Calculated properties

α-aluminum oxide, defect pair of Ca on the Al site and a vacancy on the Al sublattice
functional: PBE0
remark: Ca_Al–v_Al(-1) can rearrange into a lower defect; Ca_Al–v_Al can rearrange into a lower defect
E(-/2-) - E_VBM: 2.05 eV